Computed values

Within vdW-DF-C09, CrPd2Zn6 (C2/m) is found to have a net magnetic moment of 0.42 μB/atom.
Within r2SCAN+rVV10, rhombohedral MnMg2Br6 (R-3, rhombohedral) is found to have a net magnetic moment of 0.56 μB/atom.
Within optB88-vdW+SOC, Fe2CoNi3 (P2/m) is found to have a net magnetic moment of 1.47 μB/atom.
Within PBEsol, trigonal RuAgCsCl6 (P312, trigonal) is found to have a net magnetic moment of 0.22 μB/atom.
rhombohedral RhFeLa2O6 (R-3, rhombohedral) was studied in HSEsol, where its net magnetic moment equals 0.50 μB/atom.
rhombohedral GaNiMg2O6 (R3, rhombohedral) was studied in HSE06, where its net magnetic moment equals 0.10 μB/atom.
Within r2SCAN, Sc2FeVO6 (R3) is found to have a net magnetic moment of 0.62 μB/atom.
cubic Pd3SmB (Pm-3m, cubic) was studied in WC, where its net magnetic moment equals 1.12 μB/atom.
Within LDA, trigonal PtCo (P-3m1, trigonal) (-0.5% biaxial strain in the (0001) plane) is found to have a net magnetic moment of 1.02 μB/atom. Experimentally, unstrained PtCo (L1_0, P4/mmm) has a saturation moment per atom of 0.95 μB (sample only partially ordered, neutron diffraction).
RhCo3 (P-6m2) (+1% uniaxial strain along [0001]) was studied in r2SCAN+rVV10, where its net magnetic moment equals 1.50 μB/atom.
Within r2SCAN, MnCo4Ni (P2/m) (on the lattice of MnCo4Pd) is found to have a net magnetic moment of 1.99 μB/atom.
Within r2SCAN, Cs2RbMnO4 (Imm2) (spins up-up-down) is found to have a net magnetic moment of 0.08 μB/atom.